1. inward diffusion of C at the Sc-terminated ScSi(010) surface, axes c < a < b, 1.7 C atoms/nm², from its most stable site up to 2.15 Å deep to that 2.15 to 4.3 Å deep: RPBE + harmonic transition-state theory on rescaled rev-vdW-DF2 geometries and vibrations (remark: not checked against measurements; a host atom moved far off its site) log10 of the rate constant in s⁻¹ (200 °C) -3.7, log10 of the rate constant in s⁻¹ (300 °C) -0.9, log10 of the rate constant in s⁻¹ (400 °C) 1.1